{"compound": "Si0.5Ge0.5(100)-(2×1), with one Cl on each dimer atom", "system": "reaction SiH3Me → SiH2Me* + H* (SiH3Me = methylsilane), 1.22 nm² cell", "method": "rev-vdW-DF2//r²SCAN+rVV10", "remark": "r2SCAN+rVV10 missed its lab check on barriers; one random arrangement of the alloy", "activation energy from the adsorbed state [eV]": 1.64, "ΔE‡ relative to the separated reactants [eV]": 1.46}
{"compound": "low-quartz SiO₂ (0001) surface covered with geminal silanols at 9.7 OH groups per nm²", "system": "etch step (*O)2SiCl2 + Cl2(g) → (*O)SiCl3 + *OCl (Cl2 breaking the Si-O back bond), cell area 1.44 nm²", "method": "rev-vdW-DF2//r²SCAN+rVV10", "remark": "r2SCAN+rVV10 missed its lab check on barriers; a lower path may exist", "activation barrier relative to the adsorbed reactants [eV]": 2.43, "saddle-point energy relative to the separated-reactant asymptote [eV]": 2.17, "ΔE‡_rev [eV]": 0.16, "effective barrier (largest energy rise from an earlier to a later state along the pathway) [eV]": 2.43}
{"compound": "OH/H-terminated Ge(100)-(2×1), one of each per dimer, with all OH groups on the same side of the dimer row", "system": "reaction O-H* + GaMe3 → O-GaMe2* + CH4 (first ligand exchange), 1.28 nm² supercell", "method": "ωB97M-V//r²SCAN+rVV10", "remark": "r2SCAN+rVV10 missed its lab check on barriers", "activation barrier relative to the adsorbed state [eV]": 1.21, "ΔE_TS with reactants at infinite separation as reference [eV]": 0.12, "reverse activation barrier measured from the adsorbed final state [eV]": 1.61, "effective energy barrier including the desorption step (largest climb from any state to any later state) [eV]": 1.21}
{"compound": "otherwise clean silicon (001)-(2×1) surface", "system": "reaction I* + H* → HI(g) (recombinative desorption) at neighbouring atoms of two dimers in one row (Si-I and Si-H), 2.36 nm² supercell", "method": "rev-vdW-DF2//r²SCAN+rVV10", "remark": "r2SCAN+rVV10 missed its lab check on barriers; a bare dimer is flat rather than buckled in some state; no saddle was found; the reference surface relaxed to a lower form", "activation energy [eV]": 2.44}
{"compound": "bare Ru(0001)", "system": "reaction PhCOOH → C7H5O2* + H* (by C-H scission; PhCOOH = benzoic acid), 1.01 nm² cell", "method": "RPBE//r²SCAN+rVV10", "remark": "r2SCAN+rVV10 missed its lab check on barriers", "activation energy from the adsorbed state [eV]": 0.89, "ΔE‡ relative to the separated reactants [eV]": 0.51}
{"compound": "a-TiO₂ (4.1 OH/nm²)", "system": "reaction Hf(OtBu)4 → Hf(OtBu)3* + OtBu* (Hf(OtBu)4 = tetrakis(tert-butoxo)hafnium), surface cell area 1.46 nm²", "method": "ωB97M-V//r²SCAN+rVV10", "remark": "r2SCAN+rVV10 missed its lab check on barriers; crowded by its periodic images; one patch of a glass that a learned potential made", "activation energy from the adsorbed state [eV]": 0.46, "ΔE‡ relative to the separated reactants [eV]": -2.12}
{"compound": "Ir(111) with a terrace Cl coverage of 3.9 nm⁻²", "system": "etch step *IrCl2 + *Cl → IrCl3(g) (the Ir is an adatom, and takes Cl from the terrace), 1.02 nm² supercell", "method": "RPBE//r²SCAN+rVV10", "remark": "not checked against measurements", "activation energy [eV]": 0.63, "reverse reaction barrier with the products still adsorbed [eV]": 0.84}
{"compound": "phosphosilicate glass with one P to eight Si (modelled as Si32P4O74)", "system": "reaction P=O + H2O → P(OH)-OH of one molecule with one P=O bond, at the bond with the lowest transition state found", "method": "r²SCAN+rVV10", "remark": "barely checked against measurements; the glass is a bond-switching model; probably about 0.2 eV too low, to judge by coupled cluster on molecules", "reaction barrier measured from the molecule's most stable state beside the bond [eV]": 1.27}
{"compound": "AlN(0001), with NH2 on three in four of the top Al atoms and NH3 on the rest, carrying the product of Ru(tmm)(CO)3 → Ru(tmm)(CO)2* + CO", "system": "reaction Ru(tmm)(CO)2* + H2 → Ru(tmm)(CO)(H2)* + CO, 1.00 nm² cell", "method": "optB88-vdW//r²SCAN+rVV10", "remark": "not checked against measurements; the adsorbed and transition states count from slightly different forms of the surface; the polar slab has an unscreened field; the precursor's own reaction is doubtful; the reference surface relaxed to a lower form", "activation energy from the adsorbed state [eV]": 2.11}
{"compound": "a-Si₃N₄ surface bearing 4.3 NH₂ groups and 4.3 NH groups per nm²", "system": "reaction N-H* + hexyne → N-(hexyne·H)* (hexyne = 3-hexyne), surface cell area 1.16 nm²", "method": "ωB97M-V//r²SCAN+rVV10", "remark": "r2SCAN+rVV10 missed its lab check on barriers; its edge-sharing tetrahedra may be unusually reactive; one patch of a glass that a learned potential made; the slab has a lower form", "activation energy from the adsorbed state [eV]": 2.16, "ΔE‡ relative to the separated reactants [eV]": 1.34}
{"compound": "W native oxide, modeled as a-WO₃ with 4.1 OH/nm²", "system": "reaction O-H* + butanal → O-(butanal·H)*, surface cell area 1.46 nm²", "method": "HSE06-D3(BJ)//r²SCAN+rVV10", "remark": "r2SCAN+rVV10 missed its lab check on barriers; one patch of a glass that a learned potential made", "activation energy from the adsorbed state [eV]": 0.46, "ΔE‡ relative to the separated reactants [eV]": -0.53}
{"compound": "otherwise H-covered 4H-SiC(000-1)", "system": "reaction CH3* → CH2* + H* (decomposition of an adsorbed fragment; the group's H moves to a surface C atom that is two bonds from its site) at two neighbouring top atoms (C-CH3 and bare C), 0.98 nm² cell", "method": "rev-vdW-DF2//r²SCAN+rVV10", "remark": "r2SCAN+rVV10 missed its lab check on barriers", "activation energy [eV]": 1.21, "backward reaction barrier [eV]": 1.35}